First-principles data

HfO2 in Pca21, interstitial O next to interstitial O, charge +2, at a 3-fold site of O, C1 symmetry, local vibrational mode: the highest of 3, mainly a stretch of O-O by r2SCAN -> share of the mode's kinetic energy (on the O with the shortest nearest-neighbour distance of the defect's 3) 0.55, fractional contribution to the kinetic energy of the mode from one oxygen atom located 1.46 Å from the defect oxygen 0.43
H-Ge(100)(2×1) with one Ge-H bond on each dimer atom, recoil ejection of GeH from the surface, 8.04 eV center-of-mass recoil of GeH along the outward normal, with its Ge atom 1.45 Å below the highest atom and 3 Ge-Ge bonds to the substrate, cell area 1.28 nm², T = 0 K, one trajectory by r2SCAN molecular dynamics -> upward displacement of the GeH after 121.57 fs 3.51 Å, upward displacement of the GeH after 149.39 fs 4.01 Å, upward displacement of the GeH after 181.88 fs 4.51 Å
cubic Ag in Fm-3m, freestanding (111) thin film (t = 0.71 nm), 3 layers of atoms, upper face decorated with ordered nitrogen adatoms at an areal density of 6.9 nm⁻² by r2SCAN (remark: magnetic here, unlike the bulk, perhaps spuriously; the adsorbed layer is unstable against desorbing as molecules) -> optimized spacing between layers 1 and 2, counted from the top surface 2.363 Å, optimized spacing between layers 2 and 3, counted from the top surface 2.333 Å
β-Si<sub>3</sub>N<sub>4</sub>(0001) with NH<sub>2</sub> and NH coverages of 6.0 and 6.0 nm⁻², band of the bend of NH bonded to Mo and N (mixed with the motion of the slab's own bonds; the lower in wavenumber of 2 such; 2 modes per cell) at the reacting site after the step N-MoF5* + N2H4 → N-MoF4(NHNH2)* + HF (earlier: MoF6 binds at N-H and loses F as HF; one surface proton had also moved), A<sub>cell</sub> = 1.5 nm² by r2SCAN+rVV10 (remark: the product may have lower forms; less sure, as it couples to atoms that were held) -> contribution of the assigned motion to the band 34 %
(0001)-oriented SiC (4H polytype) with one OH bonded to each uppermost silicon atom, band of the Si-O stretch of OH bonded to Si (the higher in wavenumber of 2 such; one mode per cell) at the reacting site before the step O-H* + HfCl4 → O-HfCl3* + HCl, A<sub>cell</sub> = 1.0 nm² by PBEsol (remark: not checked against measurements; an idealized termination; rough, from few k-points) -> integrated IR absorption intensity per cell, summed over both in-plane polarisations 37 km/mol
amorphous In-Ga oxide (In:Ga = 2:1), O atom (bonded to 3 In; to 2 In and 1 Ga without the defect; 3.33 Å from the defect) at an O vacancy holding two H (charge 0; as two H on metals; the missing O was bonded to 2 In and 2 Ga; nearest metals In at 1.9 Å, Ga at 2.1 Å, In at 2.1 Å, Ga at 2.9 Å and Ga at 3.4 Å) by HSE06 on r2SCAN geometries (remark: such values missed their lab check; a learned potential made the glass; includes a lasting rearrangement of the glass) -> electric quadrupole coupling constant C_Q of the O-17 nucleus -3.03 MHz
α-Al2O3 in R-3c, Hf on Al's site next to Hf on Al's site, charge 0, spin 1, about Ci symmetry, nucleus: O with 3 Al at 1.83 to 1.98 Å and 1 Hf at 2.08 Å, 2.08 Å from the atom with the most spin, mean of 2 alike by HSE06 (remark: the ground state is unsure) -> smallest-magnitude principal value of the ¹⁷O hyperfine tensor -1.51 MHz, ¹⁷O HFC principal value A<sub>ii</sub> (second largest in magnitude) -3.33 MHz, ¹⁷O principal hyperfine coupling constant (largest in magnitude) -5.60 MHz, core contribution to the ¹⁷O Fermi contact term 1.01 MHz
the aqueous cleavage of the Si-Si bond of Si(OH)3-SiH2SiH3 (a cluster model of silicon) by F⁻, 3 further explicit waters, etchant at 1 mol/L, associative path by LC-ωPBE-D3(BJ)/SMD//B3LYP-D4 (remark: this method missed its lab check) -> relative Gibbs energy of the pre-reactive complex (25 °C, separated reactants as zero) 15.9 kJ mol⁻¹, G(TS1) − G(separated reactants) for Si–F formation at 25 °C 48.2 kJ mol⁻¹, G<sub>rel</sub> of the 1st intermediate (adduct, T = 25 °C, referenced to separated reactants) 28.0 kJ mol⁻¹, ΔG‡ of TS2 (Si–Si scission, 25 °C) measured from the separated reactants 60.8 kJ mol⁻¹, G<sub>rel</sub> of intermediate 2 after bond scission and attachment of a new group to the center (25 °C, reference: separated reactants) 37.8 kJ mol⁻¹, G<sub>rel</sub> of the 3rd TS (H transfer, T = 25 °C, zero at separated reactants) 42.5 kJ mol⁻¹
amorphous SiO2 with 4.1 F per nm², etch step (*O)SiF3 + HF(g) + H2O(g) → *OH + H2O(g) + SiF4(g) (HF breaking the last Si-O back bond, with H2O as the proton's relay; once the site has reacted with 1 HF), at the Si that starts bonded to F at 1.56, F at 1.57, F at 1.57 and O at 1.61 Å, whose 1.61 Å bond breaks, 1.45 nm² cell by HSE06-D3(BJ)//r2SCAN+rVV10 with a ωB97M-V cluster correction (remark: r2SCAN+rVV10 missed its lab check on barriers; one patch of a glass that a learned potential made; one site of one small amorphous model; the saddle may be that of another motion; the surface is metastable, as it has a lower form) -> energy barrier from the adsorbed reactants to the transition state 0.54 eV, ΔE<sub>TS</sub> vs. isolated reactants -0.33 eV, activation energy of the reverse reaction starting from the adsorbed products 0.81 eV, effective activation energy E<sub>a</sub>,eff (largest rise from any state to any subsequent state, desorption included) 0.95 eV
cubic ScAl<sub>3</sub> in Pm-3m, Hf randomly substituted for Sc, defect-to-lattice-site ratio 12.0:100, corresponding to 48% of the scandium positions by PBEsol -> density 4.71 g/cm3, volumetric strain with respect to the ideal crystal with an equal number of sites (error bar of at least 0.5 percentage points) -1.0 %
aqueous reaction in which H<sub>2</sub>O<sub>2</sub> combined with NH<sub>3</sub> oxidizes the silicon–silicon bond of SiH<sub>2</sub>F-SiH<sub>3</sub> (a molecular model of silicon), +3 explicit H2O, [preassociated etchant] = 1 M, stepwise oxidation by ωB97M-V/SMD//B3LYP-D4 (remark: this method missed its lab check) -> gas-phase electronic contribution to ΔG‡ at 25 °C 0.6 kJ mol⁻¹, solvation contribution to the Gibbs free energy of activation (implicit solvent, 25 °C) 38.2 kJ mol⁻¹, vibrational zero-point term in the activation Gibbs energy at T = 25 °C -6.6 kJ mol⁻¹, thermal enthalpy contribution to the Gibbs free energy of activation at 25 °C -0.4 kJ mol⁻¹, −TΔ‡S (25 °C) 1.6 kJ mol⁻¹
reaction TiF* + H* → Ti* + HF* on Si/Ti-terminated Ti<sub>5</sub>Si<sub>3</sub>(0001) by optB88-vdW//rev-vdW-DF2 (remark: this method puts whole depositions too far uphill; the program warned about an electronic state) -> reaction energy relative to isolated adsorbed species, without coadsorbate interactions 3.15 eV
the reactant complex of the gas-phase ligand exchange PtH2(CH3)Cp + BH3 → PtH3Cp + BH2CH3, singlet by PBE0-D3(BJ)//ωB97X-D3(BJ) (remark: not checked against measurements) -> H − H(separated reactants) at 298 K -51.4 kJ mol⁻¹
amorphous In-Zn oxide (In:Zn = 5:1), In atom (bonded to 6 O; 2.43 Å from the defect) at an O vacancy holding two H (charge +2; as one H on metal and a hydroxyl; the missing O was bonded to 3 In; nearest metals In at 2.0 Å, In at 2.3 Å, In at 2.7 Å, Zn at 2.8 Å and In at 3.5 Å) by HSE06 on r2SCAN geometries (remark: such values missed their lab check, which had only other elements; a learned potential made the glass) -> ¹¹⁵In NMR quadrupolar coupling parameter C_Q 144 MHz
diamond(001)-2×1, otherwise covered with H, reaction F* + H* → HF(g) (recombinative desorption) at the two atoms of one dimer (C-F and C-H), lateral cell area of 1.01 nm² by ωB97M-V//r2SCAN+rVV10 with a CCSD(T) cluster correction (remark: r2SCAN+rVV10 missed its lab check on barriers) -> energy barrier 3.76 eV, reverse reaction barrier relative to the adsorbed product state 1.12 eV
rhombohedral GaInZnO<sub>4</sub> in R3m, O vacancy, ordered cell, site: O (nearest neighbors 1 Zn, 3 In), charge state: +2, defect conc.: 1e20 cm^-3, temperature: 300 K, relaxation-time approx., carrier scattering excluded by PBEsol (partly with r2SCAN force constants) + T-matrix and Boltzmann transport (remark: the same calculation in r2SCAN missed its lab check on dopants that give free carriers; the defect's scattering is probably a little low; the real, disordered material conducts heat much less well; a lower structure may have been missed; this charge state may not be the stable one) -> Λ<sub>ph</sub> at 50% cumulative κ<sub>ph</sub> 200 nm
polar orthorhombic ZrO<sub>2</sub>, point defect Na<sub>Zr</sub> by DD-RSH-CAM -> upper limit of the stable charge-state range 1 e, lowest stable net charge -3 e
I adsorbed on the Si-terminated (112) surface of tetragonal WSi<sub>2</sub> with 6.4 preadsorbed Br atoms per nm², lateral cell area: 1.24 nm² by rev-vdW-DF2 (remark: the surface itself rearranges; the layer rearranges into a higher form than its reference, and a lower one may exist; the layer has a lower arrangement that the search missed) -> net QTAIM charge on the adsorbate -0.39 e, Δφ on adsorption -0.17 eV, highest adsorbate normal-mode frequency (harmonic approximation) 145 1/cm
aqueous cleavage of the Si-O bond of Si(CH=CH2)(CH3)2-OSiH3 (a cluster model of a silylated oxide or low-k film) by water, alt. to lowest path found, associative mechanism, pure H₂O, 3 additional explicit H₂O by r2SCAN-D4/SMD//B3LYP-D4 (remark: this method missed its lab check) -> effective activation Gibbs energy at 25 °C (maximum rise above the lowest preceding minimum, reactants included) 127.4 kJ mol⁻¹
inward diffusion of O at the stepped Ir(211) surface, the most weakly bound atom of an adsorbed layer of 5.5 O atoms/nm² (4 per cell), with the others left on the surface, from its most stable site up to 2.15 Å deep to that 2.15 to 4.3 Å deep by BEEF-vdW + harmonic transition-state theory on rescaled rev-vdW-DF2 geometries and vibrations (remark: not checked against measurements) -> log₁₀[k(200 °C)/s⁻¹] -20.4, log₁₀[k(300 °C)/s⁻¹] -14.6, log₁₀[k(400 °C)/s⁻¹] -10.4
Mo in Im-3m, ordered alloy with Y on 1 of 16 Mo sites, neutral Mo15Y cell of symmetry Pm-3m, in tension along [100], other stresses relaxed by r2SCAN -> volume strain ε<sub>V</sub> in tension at ε = 15% 5.8 %, volume strain ε<sub>V</sub> in tension at ε = 17.5% 6.2 %
InP in F-43m, cleavage through a sheet of interstitial H in the (110) plane, 2.03 H per nm² or 1 per 2 primitive cells of the plane, neutral cell, cut between atomic planes 2.09 Å apart, with In and P outermost on both sides, with H on the relaxed surface after cleaving by r2SCAN (remark: may be a surface state) -> ionization energy from the highest occupied level of the H-containing surface 4.36 eV
clean Si(100)-p(2×2) buckled-dimer surface after addition of 5.1 HBr per nm², recoil ejection of SiHBr from the surface, SiHBr recoiling as a unit along the outward normal, bound to the surface by 2 Si–Si bonds, its Si initially 2.12 Å below the uppermost atom, 1.18 nm² supercell at 0 K by PBEsol on r2SCAN geometries (remark: the same calculation in r2SCAN missed its lab check on differences between elements' cohesive energies) -> unrelaxed removal energy of neutral SiHBr (all atoms fixed) 4.26 eV
amorphous mixed oxide of indium, gallium and zinc in the atomic proportions 4:2:3, In atom (neighbours O at 2.05, 2.06, 2.07, 2.09 and 2.52 Å; nearest metal Zn at 3.18 Å; 2.58 Å from the defect) at interstitial H (charge +1; as a hydroxyl; nearest metals In at 2.6 Å, In at 2.7 Å, In at 2.8 Å, In at 2.9 Å and Ga at 3.1 Å) by LAK ΔSCF on r2SCAN geometries (remark: not checked against measurements; a learned potential made the glass; without the cell's charged background, about 0.2 eV higher per unit of positive charge) -> indium 3d core-level binding energy minus its mean value in the film without defects 0.25 eV